When an iron–vacancy defect pair (Fe_Ga–V_N) in wurtzite gallium nitride (charge 0, spin 2, about Cs symmetry, nucleus: N with 3 Ga at 1.92 to 1.95 Å and 1 Fe at 1.99 Å, 1.99 Å from the atom with the most spin) is calculated with r2SCAN on HSE06 geometries, the quadrupolar coupling constant CQ for nitrogen-14 is -0.84 MHz and the site spin magnetisation (Voronoi-cell integration) is 0.116 electrons.

When P on N's site in beta-Si3N4 (P63/m) (charge -1, spin 1/2, on the N site with 3 Si at a mean 1.74 Å, about C1 symmetry, nucleus: N with 3 Si at 1.70 to 1.75 Å, 1.75 Å from the atom with the most spin) is calculated with PBEsol on HSE06 geometries (remark: this charge is never the stable one; the sign means little, as η is near 1), the quadrupolar coupling constant CQ for nitrogen-14 is -1.35 MHz.

When an oxygen–vacancy defect pair (O_N–V_Al) in wurtzite aluminum nitride (charge 0, spin 1, about Cs symmetry, nucleus: N with 3 Al at 1.82 to 1.83 Å, 3.36 Å from the atom with the most spin) is calculated with r2SCAN on HSE06 geometries, the quadrupolar coupling constant CQ for nitrogen-14 is 1.84 MHz and the site spin magnetisation (Voronoi-cell integration) is 0.296 electrons.

When a boron monovacancy (V_B) in hexagonal boron nitride (at the measured lattice, charge -1, spin 1, about D3h symmetry, nucleus: N with 3 B at 1.44 to 1.47 Å, 2.45 Å from the atom with the most spin, mean of 6 alike) is calculated with r2SCAN on HSE06 geometries, the quadrupolar coupling constant CQ for nitrogen-14 is -0.09 MHz and the site spin magnetisation (Voronoi-cell integration) is 0.030 electrons.

When iron replacing silicon (Fe_Si) in sinoite (disilicon dinitride oxide) (charge +1, spin 3/2, about C1 symmetry, nucleus: N with 2 Si at 1.74 to 1.76 Å and 1 Fe at 1.80 Å, 1.8 Å from the atom with the most spin) is calculated with HSE06 (remark: the ground state is unsure; the sign means little, as η is near 1), the quadrupolar coupling constant CQ for nitrogen-14 is 3.02 MHz and the quadrupolar asymmetry parameter ηQ is 0.90.